## amorphous InGaZnO4, O atom (bonded to 2 In, 1 Ga and 1 Zn; to 1 In, 1 Ga and 1 Zn without the defect; 2.84 Å from the defect) at interstitial H (charge -1; as H on metal; nearest metals Ga at 1.6 Å, Zn at 2.9 Å, Ga at 3.2 Å, In at 3.2 Å and Ga at 3.3 Å)
HSE06 on r²SCAN geometries results
remark: such values missed their lab check; a learned potential made the glass; usually not the lowest form at this charge
¹⁷O quadrupolar coupling constant C_Q: 4.75 MHz

## amorphous InGaZnO_x (In/Ga/Zn molar ratio 2/2/1), O atom (bonded to 3 Ga at 1.84 to 1.89 Å), melt-quench model no. 6, without defects
HSE06 on r²SCAN geometries results
remark: such values missed their lab check; a learned potential made the glass
¹⁷O quadrupolar coupling constant C_Q: 4.83 MHz